{"compound": "orthorhombic W2SnTaS8", "space_group": "Pmm2", "method": "PBE+D3(BJ)", "density of states within about 0.4 eV of the Fermi level [states/eV per atom]": 0.226}
{"compound": "ThTiB4", "space_group": "Cmmm", "method": "WC", "density of states within about 0.4 eV of the Fermi level [states/eV per atom]": 0.339}
{"compound": "rhombohedral CuCo2O4 (copper cobaltite)", "space_group": "R3m", "system": "uniaxial [0001] strain of +3%", "method": "GGA-PBEsol", "density of states within about 0.4 eV of the Fermi level [states/eV per atom]": 0.666, "spin polarisation near the Fermi level [%]": -5.85, "largest spin moment on one atom [μB]": 2.291, "energy relative to the unstrained cell [meV/atom]": 5.081, "uniaxial stress, positive in tension [GPa]": 6.268}
{"compound": "rhombohedral Ir3RuO8", "space_group": "R-3", "system": "biaxial ε_∥ = +1%, (11-20) plane", "method": "GGA-PBE", "remark": "doubtful", "density of states within about 0.4 eV of the Fermi level [states/eV per atom]": 0.614}
{"compound": "monoclinic Mo3WSeTe7", "space_group": "Pm", "system": "uniaxial [100] strain of -0.5%", "method": "PBE+D3(BJ)", "density of states within about 0.4 eV of the Fermi level [states/eV per atom]": 0.337, "energy relative to the unstrained cell [meV/atom]": 0.194, "uniaxial stress, positive in tension [GPa]": -0.602}
{"compound": "cubic ordered NiIn1.25Ga0.75", "space_group": "P-43m", "method": "r²SCAN", "remark": "doubtful", "density of states within about 0.4 eV of the Fermi level [states/eV per atom]": 0.384}
{"compound": "trigonal AlB2As3", "space_group": "P-3m1", "system": "3 GPa", "method": "r2SCAN+rVV10", "density of states within about 0.4 eV of the Fermi level [states/eV per atom]": 0.308}
{"compound": "TaW2MoS8", "space_group": "Pmm2", "method": "LDA", "density of states within about 0.4 eV of the Fermi level [states/eV per atom]": 0.221}
{"compound": "orthorhombic PbC3O8", "space_group": "Immm", "method": "GGA-PBE", "remark": "doubtful", "density of states within about 0.4 eV of the Fermi level [states/eV per atom]": 0.317}
{"compound": "trigonal W3NbS7Se", "space_group": "P3m1", "system": "uniaxial [1-100] strain of +2%", "method": "r2SCAN+rVV10", "density of states within about 0.4 eV of the Fermi level [states/eV per atom]": 0.183}
{"compound": "Hf5ZrN6", "space_group": "P-6m2", "system": "-2% biaxial strain in the (0001) plane", "method": "r²SCAN", "density of states within about 0.4 eV of the Fermi level [states/eV per atom]": 0.253, "mean in-plane stress, positive in tension [GPa]": -14.09}
{"compound": "monoclinic Cu7MgO8", "space_group": "Pm", "method": "GGA-PBEsol", "density of states within about 0.4 eV of the Fermi level [states/eV per atom]": 0.963}
{"compound": "rhombohedral Si7Ge3Sn4", "space_group": "R3m", "system": "(10-10) in-plane biaxial strain of +3%, no out-of-plane cell relaxation", "method": "r²SCAN", "density of states within about 0.4 eV of the Fermi level [states/eV per atom]": 0.111}
{"compound": "orthorhombic CdTe5", "space_group": "Pmna", "method": "PBE+D4", "density of states within about 0.4 eV of the Fermi level [states/eV per atom]": 0.462}
{"compound": "hexagonal Co2Ti", "space_group": "P63/mmc", "method": "GGA-PBEsol", "density of states within about 0.4 eV of the Fermi level [states/eV per atom]": 1.353, "spin polarisation near the Fermi level [%]": -13.93, "largest spin moment on one atom [μB]": 0.720}
{"compound": "hexagonal Mo2NbReS8", "space_group": "P-6m2", "method": "PBE+D3(BJ)", "density of states within about 0.4 eV of the Fermi level [states/eV per atom]": 0.397, "spin polarisation near the Fermi level [%]": 8.90, "largest spin moment on one atom [μB]": 0.333}